Calculations on PbFCl-type NdSeF with r2SCAN yield a density of 6.87 g/cm³ and an energy above competing phases of -10 meV/atom.